With PBE+D3(BJ), we obtain for TiF2Br2 (Cmmm) (+1.6% biaxial strain in the (010) plane, other dimensions held) a calculated E$_{gap}$ of 0.63 eV.